Calculated properties

With a mean-field microkinetic model on rev-vdW-DF2 (worse than guessing on published processes), we obtain for thermal ALD of Cu on Cu(111) from Cu(hfac)(cod), then CH3CH2I, then H2 (doses: 10 Pa for 2 s then 100 Pa for 10 s then 100 Pa for 10 s, with 5 s purges, cod: 1,5-cyclooctadiene, hfac: hexafluoroacetylacetonate) (remark: this model missed its lab check; the precursor already loosens a ligand as it lands; the model has no sink for the precursor's carbon, so any that stays limits growth; self-limited growth, with solid C favoured) a net Cu growth per cycle (300 °C) of 2.8 atoms/nm².